First-principles data

PBE predicts that NiS (P42/m) has a magnetic moment per atom of 0.00 μ_B/atom.
r2SCAN gives Cu10Te4S13 (Cm, monoclinic) a magnetic moment per atom of 0.00 μ_B/atom.
r2SCAN+D4 gives La4GeTeS2Br2 (R3m, rhombohedral) a magnetic moment per atom of 0.00 μ_B/atom.
r2SCAN+U predicts that CsCr2F5 (P-62m) has a magnetic moment per atom of 0.00 μ_B/atom.
r2SCAN+rVV10 gives Na2BaGeTe4 (I-42m) a magnetic moment per atom of 0.00 μ_B/atom.
r2SCAN predicts that LiTlF4 (I41/a) has a magnetic moment per atom of 0.00 μ_B/atom.
r2SCAN predicts that TiCuSiP (P4/nmm, tetragonal) has a magnetic moment per atom of 0.00 μ_B/atom.
r2SCAN gives LaY2H4 (R-3m) a magnetic moment per atom of 0.08 μ_B/atom.
r2SCAN predicts that LaCd2 (P6/mmm, hexagonal) (remark: the magnetic order is undecided) has a magnetic moment per atom of 0.00 μ_B/atom.
PBE predicts that CsAuSe3 (C2/c) has a magnetic moment per atom of 0.00 μ_B/atom.
r2SCAN+rVV10 gives Ba3ZnN (C2/m) a magnetic moment per atom of 0.00 μ_B/atom.
r2SCANh gives LiAsO3 (Pnma, orthorhombic) a magnetic moment per atom of 0.00 μ_B/atom.
HSEsol predicts that cubic perovskite RbSnBr3 has a magnetic moment per atom of 0.00 μ_B/atom.
r2SCAN predicts that CoRuSb3As (C2/m, monoclinic) has a magnetic moment per atom of 0.00 μ_B/atom.
r2SCAN+rVV10 predicts that Mg2As2O7 (Cm) has a magnetic moment per atom of 0.00 μ_B/atom.
HSE06 predicts that CaCuO2 (P4/mmm, tetragonal) has a magnetic moment per atom of 0.00 μ_B/atom.
r2SCAN gives Li2TlAgF6 (R-3, rhombohedral) a magnetic moment per atom of 0.00 μ_B/atom.
r2SCAN predicts that Li2ScTa2N5 (C2/m, monoclinic) has a magnetic moment per atom of 0.00 μ_B/atom.
PBE predicts that chalcopyrite AgInTe2 has a magnetic moment per atom of 0.00 μ_B/atom.
PBE predicts that EuRuAl2 (Cmcm, orthorhombic) has a magnetic moment per atom of 0.00 μ_B/atom.
r2SCAN+U predicts that Rb3Cr4F12 (P1, triclinic) has a magnetic moment per atom of 0.79 μ_B/atom.
PBE gives HfFeSb (Pnma, orthorhombic) a magnetic moment per atom of 0.00 μ_B/atom.
r2SCAN+U+rVV10 gives Ni(OH)2 (Cm, monoclinic) a magnetic moment per atom of 0.00 μ_B/atom.
PBE gives K2CoMn2S4 (C222, orthorhombic) a magnetic moment per atom of 0.00 μ_B/atom.
PBE gives TmIn (Pm-3m) (remark: 4f moments left out) a magnetic moment per atom of 0.00 μ_B/atom.
r2SCAN predicts that NaZnAs (P4/nmm, tetragonal) has a magnetic moment per atom of 0.00 μ_B/atom.
r2SCAN+rVV10 predicts that Pa2O5 (Ima2) has a magnetic moment per atom of 0.00 μ_B/atom.
r2SCAN+rVV10 gives LaNd3Ge2S2 (I4/mmm, tetragonal) (remark: 4f moments left out) a magnetic moment per atom of 0.00 μ_B/atom.
When CuCr2S4 (spinel, Fd-3m) is measured, the saturation moment per atom is 0.71 μB (approximate value). PBE gives CuCr2S4 (P2_1/c, monoclinic) a magnetic moment per atom of 0.73 μ_B/atom.
HSEsol gives Cs2AgCl4 (Cmce, orthorhombic) a magnetic moment per atom of 0.00 μ_B/atom.
r2SCAN gives ZrTiBe4 (F-43m) a magnetic moment per atom of 0.40 μ_B/atom.
PBE predicts that Mg11Bi8 (P-3m1) has a magnetic moment per atom of 0.00 μ_B/atom.